Task: estimate the rev-vdW-DF2//r2SCAN+rVV10 result for the reaction Hf(OCH3)4* → Hf vacancy + Hf(OCH3)4(g) at a top Hf atom (originally bonded to 4 O and 3 Cl) on m-HfO2(-111) chlorinated to 9.2 Cl per nm² (simulation cell with a 1.31 nm² cross-section parallel to the surface) (remark: not checked against measurements; a state may be metastable; includes the strain of a crowded layer; may include a rearrangement of the surface).
Answer: E_des of the etch product 3.19 eV

Q: What does HSE06 on r2SCAN geometries give for an O atom (bonded to 1 In and 2 Ga; to 1 In, 2 Ga and 1 Zn without the defect; 2.75 Å from the defect) at an O vacancy holding one H (charge +1; as H on metal; the missing O was bonded to 1 In, 1 Ga and 1 Zn; nearest metals Zn at 1.9 Å, Ga at 2.0 Å, In at 2.2 Å, Ga at 2.6 Å and Ga at 2.9 Å) in am-InGaZnO4 (remark: such values missed their lab check; a learned potential made the glass)?
A: The electric quadrupole coupling constant C_Q of the O-17 nucleus is 4.94 MHz.